{"compound": "non-crystalline Ga-Zn oxide of metal composition Ga:Zn = 2:1", "system": "O atom (bonded to 2 Ga and 1 Zn; 3.60 Å from the defect) at an O vacancy (charge +2; the missing O was bonded to 3 Ga; nearest metals Ga at 2.5 Å, Ga at 3.3 Å, Zn at 3.3 Å, Zn at 3.4 Å and Ga at 3.5 Å)", "method": "DFT (r2SCAN)", "remark": "such values missed their lab check; a learned potential made the glass; includes a lasting rearrangement of the glass", "C_Q (e²qQ/h) of ¹⁷O [MHz]": 4.46, "EFG asymmetry parameter η": 0.22}